compound	space group	system	method	remark	result
alpha-Al2O3	R-3c	C on Al's site next to La on Al's site, charge 0, spin 1/2, about C1 symmetry, nucleus: O with 1 C at 1.34 Å and 2 Al at 1.90 to 2.05 Å, 1.34 Å from the atom with the most spin	HSE06	-	¹⁷O principal hyperfine coupling constant (smallest in magnitude) -22.3 MHz; ¹⁷O A-tensor eigenvalue of intermediate magnitude -23.0 MHz; largest-magnitude principal value of the ¹⁷O hyperfine tensor -63.2 MHz; core-polarization contribution to the ¹⁷O isotropic hyperfine coupling constant 8.47 MHz
Ir(cod)(Cp)* → Ir(cyclo[CCHCHCHCH])(cod)* + H* on Ir(111)	-	cod: 1,5-cyclooctadiene	harmonic transition-state theory on RPBE//rev-vdW-DF2	an adsorbate's ring lies on the surface, and has nearly left its metal; the barrier may be too low, as DFT didn't follow the whole path	log10 of the reverse rate constant in s⁻¹ at 300 °C, per site at unit coverages -3.2
gas-phase formation of Y(CH₃O)Cl₂ and HCl from YCl₃ and CH₃OH by protonolysis	-	-	PW6B95-D3(BJ)//ωB97X-D3(BJ)	the same calculation in ωB97M-V missed its lab check on transition metals' reaction enthalpies	ΔH_r(T = 298 K) 30.0 kJ mol⁻¹
single Al adatom at an Ti-substituted A-type step of Al(111), with every second edge atom replaced by Ti	-	-	transition-state theory on RPBE with PBEsol's prefactor	the same calculation in r2SCAN+rVV10 missed its lab check on barriers; probably depends on the cell's size; the slab's magnetism may be an artefact; the added element's arrangement is assumed	terrace diffusion hop rate per path at 25 °C 7.9e+07 s⁻¹; terrace diffusion hop rate per path at 100 °C 7.8e+08 s⁻¹; terrace diffusion hop rate per path at 250 °C 1.1e+10 s⁻¹; terrace diffusion hop rate per path at 400 °C 4.6e+10 s⁻¹
perovskite (BaZrO₃)_8 cell with Sc occupying 1 and Nb occupying 1 of the Zr positions	-	lowest-energy configuration found, zero stress, space group C2/m, pseudocubic axes with a ≤ b ≤ c	PBEsol	the same calculation in r2SCAN+rVV10 missed its lab check	frequency of the soft mode polarized along a 107 cm-1; polar soft-mode frequency ω_SM along b 92 cm-1; soft-mode frequency ω_s in the c direction 92 cm-1; soft-mode fraction of the ionic dielectric tensor component ε_ion,aa 0.52; fraction of the b-axis ionic permittivity due to the soft mode 0.27; relative contribution of the soft mode to the lattice dielectric constant along c 0.27
adsorbate-free m-HfO₂(1̄11)	-	ligand transfer O* + TaF5 → O-TaF4* + F*, which hands F to a top Hf atom (originally bonded to 6 O), periodic surface cell, 1.31 nm² in area	ωB97M-V//r2SCAN+rVV10	not checked against measurements; the ligand ends on another atom	energy change of reaction from isolated reactants to product, best site found -3.76 eV
perovskite cell of 8 SrTiO₃ units with co-substitution of 4 Sr by Nd and 4 Ti by Al	-	one SQS, relaxed to zero stress, SG Cc, axes pseudocubic with a ≤ b ≤ c, single-domain state at 0 K, constant-strain	LDA	the same calculation in r2SCAN+rVV10 missed its lab check; omits the quantum motion that keeps real SrTiO3 non-polar	Tr(ε_static)/3 39.0; static κ along the a axis 38.8; static dielectric tensor component ε_bb 39.2; static permittivity parallel to the c axis 39.2
gallium zinc oxide (amorphous, 5 Ga per 1 Zn)	-	O atom (bonded to 3 Ga; 3.22 Å from the defect) at an O vacancy (charge 0; the missing O was bonded to 3 Ga; nearest metals Ga at 1.2 Å, Ga at 1.7 Å, Ga at 2.6 Å, Ga at 3.1 Å and Ga at 3.1 Å)	r²SCAN	not checked against measurements; a learned potential made the glass; includes a lasting rearrangement of the glass; with the core hole its sign may differ	initial-state O 1s core-level shift (CLS) from the mean O binding energy in the defect-free film -0.31 eV; change in the atom's initial-state O 1s binding energy on introducing the defect -0.09 eV
(101)-oriented alpha-cristobalite SiO₂ with a silanol number of 4.9 OH/nm2 (all single silanols)	-	reaction O-Si(OMe)3* + H2O → O-Si(OH)(OMe)2* + MeOH (co-reactant's ligand exchange; following O-H* + Si(OMe)4 → O-Si(OMe)3* + MeOH; the grafted Si is bonded to one O of the surface), simulation box cross-sectional area: 1.63 nm2	rev-vdW-DF2//r2SCAN+rVV10	r2SCAN+rVV10 missed its lab check on barriers; a higher saddle may lie on the way	ΔE‡ relative to the adsorbed reactants 1.14 eV; TS energy relative to isolated reactants 0.43 eV; back-reaction barrier from the surface-bound products 0.84 eV
amorphous Ga-Zn oxide (Ga:Zn = 1:5)	-	Zn atom (bonded to 5 O; 2.60 Å from the defect) at interstitial H (charge +1; as a hydroxyl; nearest metals Zn at 2.4 Å, Zn at 2.5 Å, Zn at 2.6 Å, Zn at 2.8 Å and Zn at 2.8 Å)	r²SCAN	such values missed their lab check; a learned potential made the glass	C_Q(⁶⁷Zn) 15.6 MHz; EFG asymmetry parameter η 0.42
amorphous InGaZnO₄ with a low mass density of 5.53 g cm⁻³	-	Zn atom (bonded to 4 O; 3.34 Å from the defect) at interstitial H (charge -1; as H on metal; nearest metals Ga at 1.5 Å, Ga at 2.7 Å, Ga at 2.8 Å, Ga at 3.2 Å and Zn at 3.3 Å)	r²SCAN	such values missed their lab check; a learned potential made the glass; usually not the lowest form at this charge; includes a lasting rearrangement of the glass	C_Q(⁶⁷Zn) -20.1 MHz; EFG asymmetry parameter η 0.82
wurtzite AlN	P63mc	Mg on Al's site next to Mg on Al's site, in its lowest form at each charge	DD-r2SCAN	not checked against measurements	lowest of the three principal elastic dipole components, charge -1, Fermi level pinned to the VBM (positive = lattice dilation) 2.4 eV; intermediate principal value of the elastic dipole tensor (positive = expansive) for charge state -1, Fermi level at the VBM 20.2 eV; most positive principal value of the elastic dipole tensor for charge state -1, Fermi level pinned at the VBM (positive for an expansive defect) 20.6 eV
amorphous InGaZnO_x (In/Ga/Zn molar ratio 3/1/1)	-	O atom (bonded to 3 In; 3.35 Å from the defect) at interstitial H (charge +1; as a hydroxyl; nearest metals In at 2.5 Å, Ga at 2.6 Å, Zn at 2.6 Å, In at 2.6 Å and In at 2.7 Å)	LAK on r2SCAN geometries	such values missed their lab check; a learned potential made the glass	¹⁷O quadrupolar coupling constant C_Q 4.04 MHz
M-phase (P21/c) Hf₀.₅Zr₀.₅O₂ (001) film with 6 layers of metal ions and vacuum on both sides	-	Hf and Zr in alternate planes, 2×1 cell, bare, doped with 1 Si for Hf per 53 Å² cell, dopants in the middle layers	r2SCAN+rVV10	not checked against measurements; the k-mesh can miss a band edge	IE on the side of the slab with the higher vacuum level before doping 7.80 eV; ionisation energy at the face with the lower vacuum level before doping 7.36 eV; EA of the face with the higher vacuum level before doping 3.79 eV; electron affinity on the side that had the lower vacuum level in the undoped film 3.35 eV; theoretical band gap E_g (counting any surface states) 4.0 eV
conversion of adsorbed Al(CH₃)₃ and adsorbed NiCl₂ into adsorbed Al(CH₃)₃Cl and adsorbed NiCl on Al-terminated NiAl(100)	-	-	harmonic transition-state theory on rev-vdW-DF2	this method missed its lab check on barriers; only an estimate, as no saddle converged; further bonds break past the saddle	log10 of the forward reaction rate per site in s⁻¹ at unit coverages and 200 °C 10.9; log10 of the forward reaction rate per site in s⁻¹ at unit coverages and 300 °C 11.3; log10 of the forward reaction rate per site in s⁻¹ at unit coverages and 400 °C 11.6
carbon	Fd3̄m	beryllium-vacancy complex (Be_{C}–V_{C}), total magnetic moment 0 μB for q = 0 and 1 μB for q = -1	DD-r2SCAN	such values missed their lab check	reorganisation energy λ for q = 0, starting at the q = -1 equilibrium geometry 0.30 eV; Huang-Rhys parameter for charge state 0, from the relaxed geometry of charge state -1 6.0; 1D effective phonon energy ħΩ, charge 0, 0/-1 CCD 50 meV; reorganisation energy λ for q = -1, starting at the q = 0 equilibrium geometry 0.24 eV; Huang-Rhys parameter for charge state -1, from the relaxed geometry of charge state 0 4.2; 1D effective phonon energy ħΩ, charge -1, 0/-1 CCD 59 meV
rock-salt magnesium monoxide	-	iron-for-magnesium substitution, charge +2, spin 2, about D4h symmetry, nucleus: O with 1 Fe at 1.90 Å and 5 Mg at 2.14 to 2.39 Å, 1.9 Å from the atom with the most spin, mean of 4 alike	HSE06	-	a_iso(¹⁷O) -5.25 MHz; ¹⁷O dipolar hyperfine coupling T (A∥ = a_iso + 2T) 2.86 MHz; ¹⁷O C_Q -5.30 MHz; EFG asymmetry parameter η 0.11; spin density integrated over the atom's Voronoi cell 0.013 electrons; s-projected spin magnetization within the atom's PAW sphere 0.002 electrons
cluster of 3 Ta atoms on the bare RuAl(110) surface	-	lowest total energy among the structures sampled, no cluster-surface reaction	RPBE	the same calculation in r2SCAN+rVV10 missed its lab check	−E_form per atom of the adsorbed cluster, relative to isolated adatoms (positive = stable) -0.10 eV; detachment energy of one atom to an isolated adatom 0.28 eV; formation energy per metal atom (reference: bulk metal) 0.86 eV; binding energy per atom relative to free atoms (positive = bound) 6.62 eV
rupture of the Sc-N linkage in the ScCl₂(H₂O)-NHSc(OH)₂(H₂O) cluster (a model of ScN) by H₂O₂ with its O-O bond intact, in water	-	1 M etchant, 3 more waters treated explicitly, bond from the metal to the incoming group forms first	LC-ωPBE-D3(BJ)/SMD//B3LYP-D4	this method missed its lab check; rough, as its top isn't a saddle; the metal has fewer neighbors than in many solids, so may react far more easily than its film; the metal may hold too few waters; ωB97M-V's barriers on metals are below measured ones; forms with a further bridge, which can be much lower, were left out	Gibbs free energy barrier at 25 °C (largest rise from the reactants or any preceding minimum) 61.7 kJ mol⁻¹; log10 of the Eyring rate constant per bond (s⁻¹) at 25 °C and 1 M etchant 2.0
6-cation-layer free-standing (0001) slab of hexagonal wurtzite GaN (P63mc)	-	(2×2) cell, OH⁻(ads) on the (+) face, H⁺(ads) on the (−) face, 4 of each per 35 Å²	PBEsol on r2SCAN+rVV10 geometries	not checked against measurements; the relaxation didn't fully converge; unsure, as the film's gap is nearly or fully closed in r2SCAN+rVV10; sensitive to the arrangement of H	difference in vacuum energy level, positively poled face minus negatively poled face 2.23 eV
3-atom ruthenium cluster adsorbed on the (2×1)-reconstructed Si(100) surface passivated by one OH and one H per dimer, with all OH aligned on one side of the row	-	lowest-energy isomer located, incl. any surface reaction	r2SCAN+rVV10	may include a change of the surface itself; an atom lies within the surface; the lowest form lies wholly beneath the top layer; it reacts with the surface, and a lower structure may well be missing	energy to detach the cluster from the support with its shape held frozen (positive if bound) 15.47 eV
β-gallium sesquioxide	-	molybdenum-for-gallium substitution, charge 0, spin 3/2, on the Ga site with 6 O at a mean 2.00 Å, about Cs symmetry, nucleus: Ga with 4 O at 1.82 to 1.86 Å, 3.37 Å from the atom with the most spin, mean of 2 alike	PBEsol on HSE06 geometries	-	e²qQ/h for ⁶⁹Ga 14.2 MHz; spin density integrated over the atom's Voronoi cell 0.008 electrons
interface between SiO₂ and Si(001)	-	Si dangling bond (backed by three Si, a centre of the Pb family) near the interface, 0.9 Å into the Si from interface 1, total charge 0, reaction: Si-Cl + H2O → Si-OH + HCl	r²SCAN	one path at one site in one model; the products have a lower arrangement; not checked against measurements	activation energy of the reverse reaction 0.03 eV; E_FS − E_IS 1.51 eV
reaction in water in which HO₂⁻ oxidizes the Ge-H bond of Ge(GeH₃)(SiH₃)₂-H (a molecular model of SiGe)	-	oxidation in a single elementary step, 1 molar etchant, 3 more waters included explicitly	ωB97M-V/C-PCM//B3LYP-D4	this method missed its lab check; probably too high, as this functional overestimates saddles with a long O-O bond	ΔG‡ relative to separated reactants (Ge-O and H-O forming, Ge-H and O-O breaking, 25 °C) 139.4 kJ mol⁻¹